Simulation summary

## B2 ruthenium monoaluminide (space group Pm-3m)
RPBE + Boltzmann transport with electron-phonon scattering results
remark: the same calculation in r2SCAN missed its lab check on Hall coefficients for a constant mean free path
ordinary weak-field Hall coefficient at 295 K (negative if electron-like): 1.40 ×10⁻¹⁰ m³/C
phonon-limited Hall mobility at 295 K: 19 cm²/(V s)

## amorphous In-Zn-O with In:Zn = 5:1, Zn atom (bonded to 4 O at 1.95 to 2.13 Å), sample 1, generated by quenching, no defect introduced
HSE06 on r2SCAN geometries results
remark: such values missed their lab check; a learned potential made the glass
quadrupole coupling C_Q of ⁶⁷Zn: 20.2 MHz

## Ti–ligand bond scission in Ti(CH3CH(CH2)CH3)Cl3* giving TiCl3* + CH3CH(CH2)CH3* over Al-terminated Al3Ti(110)
RPBE//rev-vdW-DF2 results
remark: this method puts whole depositions too far uphill
reaction energy (each species adsorbed separately): -0.08 eV

## gaseous Al(OH)3, name: trihydroxoaluminium
ωB97M-V//ωB97X-D3(BJ) results
remark: not checked against measurements; the ion is at best metastable
adiabatic electron affinity: -0.07 eV
anion vertical detachment energy: 0.83 eV

## hydrogen interstitial (H_i) in a-In-Ga-Zn-O with In:Ga:Zn = 1:3:6
DFT-HSE06 results
remark: a learned potential made the glass; probably too shallow; leaves out levels buried in the valence band
standard deviation over sites of the filled Kohn-Sham level of H (charge -1): 0.18 eV

## clean GaP(001)-2×4 with mixed dimers, reaction InCl(g) → InCl* (adsorption of a growth species), lateral cell size 2.36 nm²
r2SCAN+rVV10 results
shortest bond from the adsorbed In to the surface's Ga: 3.09 Å
shortest bond from the adsorbed In to the surface's P: 3.18 Å
shortest bond from the adsorbed Cl to the surface's Ga: 2.34 Å

## gaseous B2Br4, name: diboron tetrabromide
PBE0-D3(BJ)//ωB97X-D3(BJ) results
vertical ionization energy: 9.71 eV
adiabatic ionization energy: 9.29 eV

## otherwise hydrogen-covered germanium (110) face, band of the Ge-Si stretch of SiH bonded to two Cl and Ge (one mode per cell) at the reacting site after the step SiH2Cl2(g) → SiHCl2* + H* (at two bonded surface atoms (bare Ge and bare Ge)), A_cell = 1.4 nm²
r2SCAN+rVV10 results
remark: the product may have lower forms
harmonic wavenumber: 331 cm-1
harmonic wavenumber with D in place of H: 319 cm-1

## hafnon (hafnium(IV) silicate), silicon–oxygen divacancy, charge -3, spin 1/2, about Cs symmetry, nucleus: O with 1 Si at 1.63 Å and 2 Hf at 2.19 Å, 2.19 Å from the atom with the most spin
DFT-HSE06 results
isotropic ¹⁷O hyperfine coupling a: -14.7 MHz
axial ¹⁷O hyperfine coupling b (A∥ = a + 2b): -2.15 MHz
quadrupole coupling eQVzz/h of ¹⁷O: -3.44 MHz
field-gradient asymmetry η: 0.73
net spin on the atom (in its Voronoi cell): 0.076 electrons
net s spin on the atom (in its PAW sphere): 0.001 electrons

## gas-phase dissociative ionization e⁻ + Ru(EtCp)Me(CO)2 → Ru(EtCp)Me(CO) + CO⁺ + 2 e⁻
r2SCAN-D4//ωB97X-D3(BJ) results
remark: not checked against measurements
thermochemical threshold energy at 0 K: 16.17 eV

## free-standing TiO2(001) (α-PbO2-type parent phase, Pbcn, No. 60, thickness of 6 cation layers), Miller indices referred to a 4.5 × 5.5 × 4.9 Å cell, clean surface
LDA on r2SCAN+rVV10 geometries results
remark: not checked against measurements
surface energy (mean of both faces): 1.4 J/m2
magnitude of the difference between its faces' vacuum levels: 0.00 eV

## gas-phase bond fission of AlOF yielding AlF + O
CCSD(T)//ωB97X-D3(BJ) results
remark: not checked against measurements
bond dissociation energy at 0 K: 4.15 eV

## InGaZnO4 (amorphous, quench rate = 3 K/ps), O atom (bonded to 1 In and 3 Zn; 3.75 Å from the defect) at an O vacancy holding two H (charge 0; as two H on metals; the missing O was bonded to 3 In and 1 Zn; nearest metals Zn at 1.9 Å, In at 2.2 Å, In at 2.2 Å, In at 2.3 Å and Ga at 3.1 Å)
DFT-r2SCAN results
remark: not checked against measurements; a learned potential made the glass; with the core hole its sign may differ
initial-state O 1s binding-energy shift (relative to its element's mean in the defect-free film): 0.03 eV
initial-state O 1s binding-energy shift (relative to the same atom without the defect): 0.09 eV

## amorphous In-Ga-O with In:Ga = 1:1, O atom (bonded to 1 In and 2 Ga; 3.18 Å from the defect) at an O vacancy holding one H (charge -1; as H on metal; the missing O was bonded to 1 In and 2 Ga; nearest metals Ga at 1.9 Å, Ga at 2.1 Å, In at 2.2 Å, In at 3.5 Å and Ga at 3.7 Å)
LAK on r2SCAN geometries results
remark: such values missed their lab check; a learned potential made the glass; metals trap two of the electrons, and in HSE06 such forms are almost never as stable as charge +1
quadrupole coupling C_Q of ¹⁷O: 4.19 MHz

## monoclinic hafnium(IV) oxide (space group P2_1/c), Si-on-Hf substitution adjacent to a F-on-O substitution, q = -1, 4-fold coordinated O site, host O–Hf bond lengths 2.14–2.25 Å
DFT-r2SCAN results
Bader charge of O (one atom 3.1 Å from the defect's centre): -1.30 e
Bader charge of O (one atom 3.2 Å from the defect's centre): -1.31 e
Bader charge of O (one atom 3.4 Å from the defect's centre): -1.36 e
Bader charge of O (one atom 3.5 Å from the defect's centre): -1.30 e
Bader charge of O (one atom 3.7 Å from the defect's centre): -1.35 e
Bader charge of Hf (one atom 3.8 Å from the defect's centre): 2.66 e

## bare (100) facet of NiO, ligand transfer O* + SOCl2 → O-SOCl* + Cl*, which hands Cl to a top Ni atom (originally bonded to 5 O), A = 1.38 nm² per surface cell
r2SCAN+rVV10 results
zero-point correction to the reaction energy (from the separated reactants to the product): 0.05 eV

## AlH2(CH3) dissociation into AlH2 and CH3 on the Al-terminated (110) surface of γ-TiAl
rev-vdW-DF2 results
Al-C distance in the transition state (breaking bond): 2.71 Å
magnitude of the transition state's imaginary frequency (rigid slab): 103 cm-1
net Bader charge on the adsorbate in the transition state: -1.56 e
zero-point correction to the forward barrier: -0.04 eV

## gaseous tin tetrabromide (SnBr4), Br atom (bonded to Sn; one of 4 alike), in the isolated-molecule limit
r2SCAN on r2SCAN+rVV10 geometries results
Bader charge of Br (ground state): -0.43 e
Bader charge of Br (with the core hole, counting its charge): 0.19 e

## Al2Ti (space group Cmmm), site-exchange disorder, chemical long-range order -0.01 on a scale from 0 for random to 1 for ordered
DFT-PBEsol results
density: 3.52 g/cm³
volume change from the perfect crystal with as many sites (uncertain by 0.5 points or more): 3.1 %

## CaZn5 (space group P6/mmm), (10-11) single crystal, in-plane transport perpendicular to [-12-10], fully diffuse surface scattering (p = 0)
r2SCAN + a Boltzmann size-effect model results
remark: not checked against measurements; its bulk resistivity comes from a calculation that missed its lab check
thin-film resistivity at 295 K (5 nm thick): 33.5 μΩ cm
thin-film resistivity at 295 K (10 nm thick): 22.4 μΩ cm
thin-film resistivity at 295 K (20 nm thick): 16.8 μΩ cm

## gaseous SbOCl2, name: dichlorooxoantimony
ωB97M-V without VV10//ωB97X-D3(BJ) results
dipole moment: 2.67 D

## extra Ru atom in amorphous sp²-bonded BN, defect charge +1, EF at mid-gap, mean over cells (lowest-energy site in each)
DD-PBE0 on r2SCAN geometries results
remark: not checked against measurements; the glass is a bond-switching model; the glass settled further in some cells; this method may prefer other sites
solution energy (against a free Ru atom): -3.28 eV

## Hf0.5Zr0.5O2:Y (Pca2₁, 6.25% cation-site substitution, 1.56% of O sites vacant for charge balance), (001) epitaxial film, +1% biaxial strain, alloy modeled by one Hf15Zr15Y2O63 SQS
DFT-r2SCAN results
remark: not checked against measurements
mean static permittivity (at fixed strain): 24.7
static permittivity normal to the film (at fixed strain): 26.2
mean optical permittivity: 4.79
static permittivity along the long axis a (at fixed strain): 21.0
static permittivity along b (at fixed strain): 26.9
static permittivity along the polar axis c (at fixed strain): 26.2

## moly disilicide (space group I4/mmm), freestanding (110) thin film (t = 1.81 nm), thickness: 8 atomic layers, adsorbate: F (ordered, top side only), coverage: 5.6 atoms/nm²
RPBE on rescaled r2SCAN geometries results
remark: not checked against measurements
adsorption energy per F atom (against ½ F2, negative if bound, without zero-point energy): -3.44 eV